Relaxed structures from a DFT study of W on Si's site at the 90° Shockley partial in Si (Fd-3m)

They can include metastable forms and reference structures, such as a clean host or a free molecule. Learned potentials proposed many of the starting structures, and made any amorphous part.

The defect in the dipole's cell (Si575W, net moment 2 μB), relaxed in r2SCAN:
576
Lattice="18.8433 -18.9121 -0.0004 21.0148 18.9121 -0.0003 0 0 15.3992" pbc="T T T"
Si 23.082 -12.991 0.045
Si 18.671 -12.2 0.042
Si 25.255 -12.158 0.035
Si 11.932 -9.847 0.035
Si 18.64 -9.84 -0.002
Si 14.171 -9.046 0.002
Si 9.707 -5.785 0.049
Si 30.72 5.798 0.048
Si 28.508 9.86 0.03
Si 15.167 12.17 0.034
Si 21.754 12.215 0.042
Si 17.34 13.004 0.046
Si 21.006 -16.15 0.107
Si 16.554 -15.346 0.097
Si 16.456 -12.987 0.052
Si 7.478 -6.653 0.054
Si 9.696 -3.369 0.07
Si 31.776 -2.886 0.128
Si 5.066 -2.747 0.113
Si 35.357 2.762 0.112
Si 8.646 2.897 0.128
Si 30.729 3.382 0.069
Si 4.339 3.569 0.104
Si 32.95 6.666 0.054
Si 23.969 13 0.051
Si 17.24 15.358 0.103
Si 23.87 15.36 0.098
Si 19.413 16.174 0.101
Si 37.941 -0.383 0.197
Si 2.479 0.404 0.2
Si 4.737 -0.391 0.266
Si 35.684 0.407 0.264
Si 31.334 -0.607 0.534
Si 9.089 0.619 0.534
Si 29.063 -0.618 1.421
Si 11.359 0.628 1.421
Si 15.743 -0.397 1.686
Si 22.416 -0.386 1.747
Si 18.006 0.393 1.746
Si 24.679 0.403 1.685
Si 26.371 -5.924 1.838
Si 26.433 -3.586 1.798
Si 13.149 -3.473 1.823
Si 19.902 -3.54 1.822
Si 28.648 -2.899 1.781
Si 15.45 -2.742 1.815
Si 22.138 -2.735 1.81
Si 18.285 2.741 1.809
Si 24.975 2.748 1.813
Si 11.775 2.91 1.781
Si 20.521 3.546 1.819
Si 27.276 3.483 1.821
Si 13.989 3.595 1.798
Si 14.051 5.934 1.838
Si 15.296 -9.836 1.931
Si 21.947 -9.843 1.916
Si 28.52 -9.798 1.861
Si 17.527 -9.053 1.918
Si 24.143 -9.037 1.904
Si 30.738 -6.787 1.857
Si 17.56 -6.69 1.874
Si 24.165 -6.693 1.862
Si 13.086 -5.853 1.879
Si 19.793 -5.899 1.863
Si 20.629 5.904 1.858
Si 27.34 5.863 1.878
Si 16.257 6.702 1.86
Si 22.869 6.673 1.861
Si 9.686 6.798 1.857
Si 16.268 9.047 1.896
Si 22.939 9.033 1.855
Si 11.903 9.809 1.862
Si 18.462 9.859 1.9
Si 25.156 9.851 1.921
Si 17.694 -16.139 2.03
Si 19.891 -15.347 2.023
Si 13.092 -13.014 1.985
Si 19.786 -12.991 1.973
Si 15.318 -12.207 1.971
Si 21.984 -12.197 1.964
Si 10.817 -9.023 1.961
Si 10.828 -6.619 1.962
Si 32.916 -5.981 1.966
Si 6.319 -5.885 1.985
Si 32.857 -3.649 2.04
Si 6.246 -3.512 2.024
Si 34.986 -2.755 2.039
Si 8.466 -2.647 2.031
Si 31.959 2.66 2.03
Si 5.437 2.77 2.039
Si 34.179 3.526 2.024
Si 7.566 3.661 2.041
Si 7.507 5.993 1.967
Si 29.598 6.63 1.961
Si 29.614 9.035 1.961
Si 18.438 12.213 1.964
Si 25.108 12.22 1.968
Si 20.629 13.024 1.958
Si 20.527 15.378 2.015
Si 22.731 16.154 2.031
Si 1.408 -0.398 2.119
Si 39.014 0.413 2.118
Si 34.619 -0.409 2.214
Si 5.805 0.424 2.213
Si 8.085 -0.31 2.394
Si 32.338 0.323 2.393
Si 12.371 -0.307 3.416
Si 28.049 0.314 3.416
Si 25.755 -0.397 3.585
Si 14.664 0.399 3.586
Si 29.651 -3.747 3.732
Si 16.553 -3.538 3.746
Si 23.204 -3.529 3.739
Si 18.814 -2.75 3.743
Si 25.426 -2.74 3.715
Si 12.024 -2.648 3.74
Si 19.084 -0.399 3.678
Si 21.34 0.409 3.678
Si 14.99 2.74 3.714
Si 28.4 2.656 3.738
Si 21.61 2.761 3.741
Si 17.211 3.523 3.738
Si 23.873 3.547 3.745
Si 10.773 3.758 3.732
Si 18.639 -9.84 3.848
Si 25.225 -9.824 3.834
Si 20.854 -9.047 3.836
Si 27.422 -9.049 3.788
Si 14.199 -6.666 3.809
Si 20.885 -6.689 3.793
Si 27.426 -6.729 3.768
Si 29.644 -6.052 3.77
Si 16.453 -5.901 3.794
Si 23.1 -5.886 3.781
Si 17.307 5.875 3.78
Si 23.976 5.908 3.79
Si 10.779 6.063 3.77
Si 12.998 6.74 3.768
Si 19.521 6.665 3.79
Si 26.228 6.676 3.807
Si 19.496 9.018 3.834
Si 13.002 9.06 3.788
Si 15.199 9.836 3.834
W 21.785 9.854 3.849
Si 16.554 -15.346 3.947
Si 16.456 -12.987 3.902
Si 23.083 -12.991 3.895
Si 18.671 -12.2 3.892
Si 25.255 -12.158 3.885
Si 11.932 -9.847 3.885
Si 14.171 -9.046 3.852
Si 7.474 -6.655 3.905
Si 9.705 -5.787 3.9
Si 9.695 -3.371 3.92
Si 30.729 3.382 3.919
Si 30.719 5.798 3.898
Si 32.95 6.667 3.904
Si 26.261 9.056 3.851
Si 28.498 9.858 3.885
Si 15.168 12.17 3.885
Si 21.738 12.298 3.904
Si 17.34 13.006 3.895
Si 23.984 13.007 3.902
Si 23.877 15.369 3.948
Si 21.006 -16.149 3.957
Si 31.777 -2.886 3.978
Si 5.073 -2.74 3.963
Si 37.942 -0.387 4.05
Si 2.48 0.406 4.05
Si 35.358 2.761 3.962
Si 8.646 2.898 3.978
Si 4.339 3.569 3.954
Si 17.241 15.358 3.954
Si 19.416 16.168 3.958
Si 4.739 -0.387 4.116
Si 35.685 0.406 4.115
Si 31.334 -0.607 4.384
Si 9.089 0.62 4.384
Si 29.064 -0.618 5.271
Si 11.36 0.628 5.272
Si 15.744 -0.397 5.536
Si 24.679 0.404 5.535
Si 26.433 -3.586 5.648
Si 28.648 -2.9 5.631
Si 22.416 -0.386 5.596
Si 18.006 0.393 5.597
Si 11.775 2.91 5.631
Si 13.99 3.595 5.648
Si 28.52 -9.798 5.71
Si 30.738 -6.787 5.706
Si 17.56 -6.69 5.723
Si 24.165 -6.693 5.711
Si 13.086 -5.853 5.729
Si 19.793 -5.899 5.713
Si 26.371 -5.924 5.688
Si 13.149 -3.473 5.673
Si 19.902 -3.54 5.671
Si 15.45 -2.742 5.665
Si 22.138 -2.735 5.66
Si 18.285 2.741 5.66
Si 24.975 2.749 5.664
Si 20.521 3.548 5.672
Si 27.276 3.483 5.671
Si 14.052 5.934 5.688
Si 20.627 5.906 5.714
Si 27.34 5.864 5.728
Si 16.258 6.703 5.711
Si 22.864 6.681 5.722
Si 9.686 6.798 5.707
Si 11.903 9.809 5.711
Si 13.092 -13.014 5.835
Si 19.786 -12.992 5.823
Si 15.319 -12.207 5.821
Si 21.984 -12.197 5.813
Si 15.296 -9.836 5.781
Si 21.947 -9.843 5.766
Si 17.527 -9.053 5.767
Si 10.817 -9.023 5.811
Si 24.143 -9.037 5.754
Si 10.828 -6.619 5.812
Si 32.916 -5.98 5.816
Si 6.32 -5.884 5.837
Si 7.507 5.993 5.816
Si 29.598 6.631 5.812
Si 16.27 9.048 5.761
Si 22.944 9.045 5.834
Si 29.614 9.035 5.812
Si 18.465 9.861 5.782
Si 25.162 9.852 5.792
Si 18.438 12.215 5.814
Si 25.109 12.222 5.825
Si 20.625 13.036 5.847
Si 17.693 -16.139 5.88
Si 19.891 -15.347 5.873
Si 32.857 -3.649 5.89
Si 6.246 -3.511 5.875
Si 34.986 -2.755 5.89
Si 8.467 -2.647 5.882
Si 31.959 2.66 5.88
Si 5.437 2.771 5.89
Si 34.179 3.526 5.873
Si 7.566 3.662 5.891
Si 20.525 15.386 5.887
Si 22.731 16.156 5.882
Si 1.409 -0.396 5.968
Si 39.014 0.413 5.969
Si 34.619 -0.409 6.064
Si 5.805 0.425 6.065
Si 8.086 -0.309 6.244
Si 32.338 0.323 6.243
Si 12.374 -0.304 7.266
Si 28.05 0.314 7.266
Si 25.755 -0.397 7.435
Si 14.669 0.406 7.436
Si 19.084 -0.4 7.528
Si 21.34 0.407 7.528
Si 27.422 -9.049 7.637
Si 20.885 -6.689 7.643
Si 27.426 -6.73 7.617
Si 29.644 -6.052 7.619
Si 16.454 -5.901 7.643
Si 23.1 -5.886 7.631
Si 29.651 -3.747 7.582
Si 16.553 -3.538 7.596
Si 23.204 -3.529 7.588
Si 18.814 -2.751 7.593
Si 25.426 -2.74 7.564
Si 12.026 -2.645 7.59
Si 14.997 2.749 7.564
Si 28.4 2.656 7.588
Si 21.61 2.757 7.592
Si 17.22 3.539 7.588
Si 23.874 3.54 7.598
Si 10.772 3.758 7.582
Si 17.323 5.896 7.631
Si 23.974 5.901 7.646
Si 10.778 6.063 7.62
Si 12.997 6.739 7.618
Si 19.538 6.699 7.642
Si 12.995 9.059 7.64
Si 23.082 -12.99 7.745
Si 18.671 -12.2 7.742
Si 25.255 -12.158 7.735
Si 11.932 -9.847 7.735
Si 18.639 -9.84 7.697
Si 25.225 -9.824 7.683
Si 14.171 -9.046 7.701
Si 20.854 -9.047 7.685
Si 14.199 -6.666 7.658
Si 30.72 5.798 7.748
Si 26.227 6.677 7.657
Si 19.57 9.057 7.688
Si 26.276 9.058 7.712
Si 15.19 9.836 7.69
Si 21.78 9.859 7.719
Si 28.51 9.86 7.741
Si 15.167 12.17 7.737
Si 21.753 12.219 7.746
Si 17.339 13.005 7.746
Si 21.006 -16.15 7.807
Si 16.554 -15.346 7.797
Si 16.456 -12.986 7.751
Si 7.478 -6.653 7.756
Si 9.708 -5.785 7.75
Si 9.697 -3.369 7.77
Si 31.777 -2.886 7.827
Si 5.067 -2.746 7.813
Si 35.357 2.763 7.812
Si 8.646 2.898 7.828
Si 30.729 3.382 7.769
Si 4.339 3.569 7.804
Si 32.95 6.666 7.754
Si 23.969 13.002 7.753
Si 17.24 15.359 7.806
Si 23.87 15.362 7.799
Si 19.411 16.178 7.817
Si 37.94 -0.381 7.904
Si 2.48 0.405 7.9
Si 4.737 -0.39 7.965
Si 35.683 0.408 7.966
Si 31.334 -0.608 8.233
Si 9.089 0.62 8.234
Si 29.064 -0.618 9.12
Si 11.36 0.629 9.121
Si 15.745 -0.395 9.386
Si 22.417 -0.387 9.447
Si 18.007 0.395 9.447
Si 24.68 0.402 9.386
Si 26.371 -5.925 9.537
Si 26.433 -3.587 9.497
Si 13.15 -3.472 9.522
Si 19.902 -3.541 9.521
Si 28.647 -2.9 9.48
Si 15.45 -2.74 9.515
Si 22.138 -2.735 9.51
Si 18.286 2.744 9.509
Si 24.977 2.746 9.516
Si 11.776 2.91 9.481
Si 20.523 3.55 9.52
Si 27.276 3.482 9.521
Si 13.991 3.596 9.498
Si 14.053 5.934 9.538
Si 15.297 -9.836 9.63
Si 21.947 -9.843 9.615
Si 28.517 -9.798 9.561
Si 17.528 -9.053 9.617
Si 24.142 -9.037 9.603
Si 30.737 -6.787 9.557
Si 17.561 -6.69 9.573
Si 24.165 -6.693 9.561
Si 13.087 -5.852 9.579
Si 19.794 -5.9 9.563
Si 20.631 5.91 9.562
Si 27.34 5.863 9.578
Si 16.258 6.704 9.561
Si 22.864 6.702 9.57
Si 9.685 6.798 9.557
Si 16.279 9.048 9.605
Si 22.9 9.066 9.628
Si 11.9 9.809 9.563
Si 25.133 9.85 9.631
Si 18.476 9.855 9.616
Si 17.694 -16.137 9.731
Si 19.892 -15.346 9.723
Si 13.092 -13.014 9.685
Si 19.786 -12.991 9.673
Si 15.319 -12.207 9.67
Si 21.984 -12.197 9.663
Si 10.821 -9.023 9.663
Si 10.83 -6.618 9.663
Si 32.915 -5.98 9.667
Si 6.319 -5.884 9.686
Si 32.856 -3.649 9.74
Si 6.245 -3.512 9.725
Si 34.984 -2.756 9.74
Si 8.466 -2.647 9.732
Si 31.959 2.66 9.73
Si 5.437 2.769 9.74
Si 34.18 3.527 9.724
Si 7.566 3.661 9.741
Si 7.506 5.992 9.666
Si 29.598 6.63 9.661
Si 29.62 9.035 9.665
Si 18.441 12.21 9.663
Si 25.107 12.221 9.672
Si 20.638 13.008 9.676
Si 20.531 15.364 9.726
Si 22.729 16.155 9.731
Si 1.408 -0.397 9.819
Si 39.015 0.417 9.82
Si 34.618 -0.409 9.914
Si 5.804 0.423 9.914
Si 8.085 -0.31 10.094
Si 32.338 0.323 10.093
Si 12.374 -0.304 11.116
Si 28.05 0.313 11.115
Si 25.757 -0.4 11.284
Si 14.669 0.406 11.286
Si 29.65 -3.747 11.432
Si 16.553 -3.538 11.446
Si 23.204 -3.53 11.438
Si 18.815 -2.75 11.442
Si 25.427 -2.742 11.414
Si 12.026 -2.645 11.439
Si 19.084 -0.399 11.378
Si 21.34 0.408 11.377
Si 14.998 2.749 11.414
Si 28.401 2.655 11.438
Si 21.61 2.76 11.441
Si 17.22 3.539 11.438
Si 23.872 3.547 11.444
Si 10.772 3.758 11.432
Si 18.639 -9.84 11.547
Si 25.223 -9.824 11.533
Si 20.854 -9.047 11.536
Si 27.419 -9.049 11.488
Si 14.2 -6.665 11.508
Si 20.886 -6.689 11.493
Si 27.424 -6.729 11.467
Si 29.643 -6.052 11.469
Si 16.454 -5.9 11.493
Si 23.1 -5.886 11.481
Si 17.324 5.896 11.48
Si 23.972 5.911 11.49
Si 10.779 6.063 11.469
Si 12.998 6.74 11.467
Si 19.539 6.7 11.491
Si 26.226 6.677 11.507
Si 13 9.06 11.488
Si 19.57 9.059 11.535
Si 15.196 9.836 11.534
Si 21.784 9.855 11.548
Si 16.554 -15.344 11.647
Si 16.456 -12.985 11.601
Si 23.082 -12.991 11.595
Si 18.671 -12.2 11.592
Si 25.254 -12.158 11.585
Si 11.937 -9.847 11.585
Si 14.174 -9.046 11.551
Si 7.476 -6.654 11.605
Si 9.707 -5.786 11.599
Si 9.696 -3.37 11.619
Si 30.73 3.381 11.618
Si 30.72 5.797 11.598
Si 32.951 6.667 11.604
Si 26.258 9.058 11.551
Si 28.498 9.859 11.585
Si 15.169 12.17 11.585
Si 21.753 12.215 11.593
Si 17.342 13.003 11.595
Si 23.969 13 11.602
Si 23.869 15.36 11.648
Si 21.006 -16.15 11.656
Si 31.775 -2.885 11.677
Si 5.066 -2.747 11.663
Si 37.943 -0.389 11.75
Si 2.479 0.405 11.75
Si 35.358 2.761 11.662
Si 8.646 2.897 11.678
Si 4.339 3.569 11.654
Si 17.241 15.356 11.654
Si 19.416 16.166 11.658
Si 4.737 -0.391 11.815
Si 35.685 0.406 11.815
Si 31.333 -0.607 12.084
Si 9.089 0.619 12.084
Si 29.063 -0.618 12.971
Si 11.36 0.628 12.971
Si 15.745 -0.395 13.235
Si 24.68 0.4 13.232
Si 26.433 -3.587 13.348
Si 28.647 -2.9 13.331
Si 22.417 -0.387 13.295
Si 18.007 0.395 13.296
Si 11.775 2.91 13.331
Si 13.99 3.596 13.347
Si 28.517 -9.798 13.409
Si 30.737 -6.787 13.405
Si 17.561 -6.69 13.423
Si 24.165 -6.693 13.411
Si 13.087 -5.852 13.429
Si 19.794 -5.9 13.413
Si 26.37 -5.925 13.388
Si 13.15 -3.472 13.372
Si 19.902 -3.541 13.371
Si 15.45 -2.741 13.365
Si 22.138 -2.736 13.359
Si 18.286 2.744 13.359
Si 24.977 2.744 13.359
Si 20.523 3.549 13.37
Si 27.276 3.482 13.37
Si 14.052 5.934 13.387
Si 20.631 5.909 13.411
Si 27.341 5.863 13.426
Si 16.258 6.703 13.41
Si 22.864 6.7 13.421
Si 9.685 6.798 13.406
Si 11.899 9.809 13.409
Si 13.092 -13.014 13.535
Si 19.786 -12.991 13.523
Si 15.319 -12.207 13.521
Si 21.984 -12.197 13.513
Si 15.297 -9.836 13.481
Si 21.947 -9.843 13.466
Si 17.528 -9.053 13.467
Si 10.821 -9.023 13.509
Si 24.142 -9.037 13.454
Si 10.829 -6.618 13.511
Si 32.915 -5.98 13.514
Si 6.319 -5.885 13.535
Si 7.506 5.992 13.516
Si 29.599 6.63 13.51
Si 16.279 9.048 13.453
Si 29.619 9.035 13.507
Si 22.9 9.065 13.457
Si 25.132 9.849 13.48
Si 18.476 9.854 13.465
Si 18.441 12.209 13.514
Si 25.107 12.22 13.52
Si 20.638 13.007 13.524
Si 17.694 -16.138 13.579
Si 19.891 -15.347 13.573
Si 32.856 -3.649 13.589
Si 6.245 -3.513 13.574
Si 34.984 -2.756 13.588
Si 8.466 -2.648 13.581
Si 31.959 2.66 13.58
Si 5.437 2.769 13.589
Si 34.18 3.526 13.573
Si 7.566 3.661 13.59
Si 20.531 15.363 13.573
Si 22.729 16.154 13.58
Si 1.408 -0.397 13.668
Si 39.015 0.415 13.666
Si 34.618 -0.409 13.763
Si 5.804 0.422 13.764
Si 8.084 -0.31 13.943
Si 32.338 0.323 13.943
Si 12.374 -0.304 14.966
Si 28.049 0.314 14.966
Si 25.755 -0.397 15.135
Si 14.668 0.405 15.135
Si 19.084 -0.401 15.227
Si 21.34 0.406 15.226
Si 27.422 -9.049 15.338
Si 20.886 -6.689 15.343
Si 27.425 -6.729 15.318
Si 29.644 -6.052 15.319
Si 16.454 -5.901 15.343
Si 23.1 -5.886 15.331
Si 29.651 -3.747 15.282
Si 16.553 -3.539 15.296
Si 23.204 -3.529 15.288
Si 18.814 -2.751 15.292
Si 25.426 -2.74 15.264
Si 12.025 -2.645 15.289
Si 14.997 2.748 15.264
Si 28.4 2.656 15.288
Si 21.61 2.756 15.29
Si 17.22 3.538 15.287
Si 23.875 3.535 15.289
Si 10.772 3.757 15.281
Si 17.323 5.895 15.329
Si 23.977 5.894 15.33
Si 10.778 6.062 15.319
Si 12.997 6.739 15.317
Si 19.538 6.698 15.34
Si 12.995 9.059 15.335
Si 25.225 -9.824 15.384
Si 20.854 -9.047 15.386
Si 14.199 -6.666 15.358
Si 26.228 6.675 15.356
Si 19.57 9.056 15.382
Si 26.274 9.057 15.391
Si 15.189 9.836 15.377
Si 21.782 9.855 15.378
